DFT results

Calculations on SrCaTi2Ge2O10 (space group No. 4) with r2SCAN yield a mh* at 10° from [101] of 1.5 m0, a mh* at 6° from [10−1] of 4.4 m0 and a hole effective mass along [010] of 16 m0.
Calculations on EuPdSbO6 (space group No. 163) with r2SCAN yield a nearest-neighbour Sb–O distance of 1.99 Å, a nearest-neighbour Pd–O distance of 2.00 Å and a nearest-neighbour Eu–O distance of 2.35 Å.
Calculations on YB (space group No. 63) with r2SCAN+rVV10 yield a CIE L* of 73, an a* value of 0.00, a CIELAB b* (+ yellow, − blue) of 9 and a CIELAB chroma C* of 9.
With r2SCAN, we obtain for LaAuZnAl2 (space group No. 119) a mean imaginary dielectric constant ε₂ due to interband transitions at wavelengths of 800 to 2500 nm of 24.
Calculations on MnBr2Cl (space group No. 52) with r2SCAN+U+rVV10 yield an abs(CQ) for Br of 229 MHz, a highest-frequency Br NQR line of 125 MHz, an electric field gradient Vzz at Cl of 16.2 ×10²¹ V/m², an EFG asymmetry parameter η at the Cl site of 0.37, an abs(CQ) for Cl of 32.0 MHz and a highest-frequency Cl NQR line of 16.4 MHz.
With r2SCAN+U, we obtain for Na3Mg2CoO6 (space group C2/m) an average volume per atom of 10 Å^3/atom.
With r2SCAN, we obtain for the 119Sn Mössbauer spectrum of In5Sn4Bi2 (space group No. 12) a site-averaged isomer shift δIS (CaSnO3 or SnO2 reference) of 2.76 mm/s.
With r2SCAN+rVV10, we obtain for K4U3S10 (space group No. 107) a DOS at the Fermi level (SOC included) of 0.38 per eV per atom.